First-principles data

[DFT (r2SCAN)] KAg3Mn(CN)6 (P312): principal EFG component V_zz at the N site = -6.94 ×10²¹ V/m², N-site field-gradient asymmetry parameter = 0.03, N quadrupolar coupling constant C_Q (absolute value) = 3.43 MHz, N NQR frequency ν_NQR (highest line) = 2.60 MHz
[DFT (r2SCAN)] La6N3S4Cl (Pnma): principal EFG component V_zz at the Cl site = 2.96 ×10²¹ V/m², Cl-site field-gradient asymmetry parameter = 0.72, Cl quadrupolar coupling constant C_Q (absolute value) = 5.84 MHz, Cl NQR frequency ν_NQR (highest line) = 3.16 MHz
[DFT (r2SCAN)] BaIr4Ge6 (I-42m): principal EFG component V_zz at the Ba site = 16.2 ×10²¹ V/m², Ba-site field-gradient asymmetry parameter = 0.00, Ba quadrupolar coupling constant C_Q (absolute value) = 92.6 MHz, Ba NQR frequency ν_NQR (highest line) = 46.3 MHz
[DFT (r2SCAN)] NiRhPtAl (I-4m2): principal EFG component V_zz at the Al site = -0.60 ×10²¹ V/m², Al-site field-gradient asymmetry parameter = 0.00, Al quadrupolar coupling constant C_Q (absolute value) = 2.14 MHz, Al NQR frequency ν_NQR (highest line) = 0.643 MHz
[r²SCAN+rVV10] C3H6BiN9O (P21/c): principal EFG component V_zz at the Bi site = -10.9 ×10²¹ V/m², Bi-site field-gradient asymmetry parameter = 0.46, Bi quadrupolar coupling constant C_Q (absolute value) = 112 MHz, Bi NQR frequency ν_NQR (highest line) = 18.3 MHz, principal EFG component V_zz at the O site = -16.4 ×10²¹ V/m², O-site field-gradient asymmetry parameter = 0.08
[DFT (r2SCAN)] BaPdIn2Si (I4mm): principal EFG component V_zz at the Ba site = 8.26 ×10²¹ V/m², Ba-site field-gradient asymmetry parameter = 0.00, Ba quadrupolar coupling constant C_Q (absolute value) = 47.1 MHz, Ba NQR frequency ν_NQR (highest line) = 23.6 MHz, principal EFG component V_zz at the Pd site = -4.30 ×10²¹ V/m², Pd-site field-gradient asymmetry parameter = 0.00
[DFT (r2SCAN)] RbCdPO4 (P21/m): principal EFG component V_zz at the P site = 1.20 ×10²¹ V/m², P-site field-gradient asymmetry parameter = 0.42
[DFT (r2SCAN)] BaSc2As2O (P4/mmm): principal EFG component V_zz at the Ba site = 0.59 ×10²¹ V/m², Ba-site field-gradient asymmetry parameter = 0.00, Ba quadrupolar coupling constant C_Q (absolute value) = 3.38 MHz, Ba NQR frequency ν_NQR (highest line) = 1.69 MHz, principal EFG component V_zz at the Sc site = -4.02 ×10²¹ V/m², Sc-site field-gradient asymmetry parameter = 0.75
[DFT (r2SCAN)] Na2MnV2Se6 (C2/m): principal EFG component V_zz at the Na site = -0.55 ×10²¹ V/m², Na-site field-gradient asymmetry parameter = 0.38, Na quadrupolar coupling constant C_Q (absolute value) = 1.38 MHz, Na NQR frequency ν_NQR (highest line) = 0.706 MHz, principal EFG component V_zz at the Mn site = 2.92 ×10²¹ V/m², Mn-site field-gradient asymmetry parameter = 0.62
[DFT (r2SCAN)] Y2MgCu3 (P-3m1): principal EFG component V_zz at the Mg site = -0.09 ×10²¹ V/m², Mg-site field-gradient asymmetry parameter = 0.00, Mg quadrupolar coupling constant C_Q (absolute value) = 0.424 MHz, Mg NQR frequency ν_NQR (highest line) = 0.127 MHz
[DFT (r2SCAN)] NaSn(CO3)(PO4) (P21/m): principal EFG component V_zz at the C site = 2.68 ×10²¹ V/m², C-site field-gradient asymmetry parameter = 0.68, principal EFG component V_zz at the P site = 0.25 ×10²¹ V/m², P-site field-gradient asymmetry parameter = 0.34
[DFT (r2SCAN)] Mg2Pt5CuB2 (P4/mbm): principal EFG component V_zz at the Mg site = 0.60 ×10²¹ V/m², Mg-site field-gradient asymmetry parameter = 0.56, Mg quadrupolar coupling constant C_Q (absolute value) = 2.90 MHz, Mg NQR frequency ν_NQR (highest line) = 0.825 MHz, principal EFG component V_zz at the Cu site = -0.42 ×10²¹ V/m², Cu-site field-gradient asymmetry parameter = 0.00
[r²SCAN+rVV10] KLaMgBr6 (P-31c): principal EFG component V_zz at the Br site = -9.00 ×10²¹ V/m², Br-site field-gradient asymmetry parameter = 0.64, Br quadrupolar coupling constant C_Q (absolute value) = 67.2 MHz, Br NQR frequency ν_NQR (highest line) = 35.8 MHz
[DFT (r2SCAN)] NbMn4Ni15 (P4/mmm): principal EFG component V_zz at the Nb site = 0.23 ×10²¹ V/m², Nb-site field-gradient asymmetry parameter = 0.00, Nb quadrupolar coupling constant C_Q (absolute value) = 1.79 MHz, Nb NQR frequency ν_NQR (highest line) = 0.298 MHz
[DFT (r2SCAN)] YCu5Au7 (Imm2): principal EFG component V_zz at the Y site = -0.98 ×10²¹ V/m², Y-site field-gradient asymmetry parameter = 0.52
[r²SCAN+rVV10] C17H21NO (P-1): principal EFG component V_zz at the O site = -15.3 ×10²¹ V/m², O-site field-gradient asymmetry parameter = 0.21, O quadrupolar coupling constant C_Q (absolute value) = 9.50 MHz, O NQR frequency ν_NQR (highest line) = 2.82 MHz, principal EFG component V_zz at the N site = -7.76 ×10²¹ V/m², N-site field-gradient asymmetry parameter = 0.12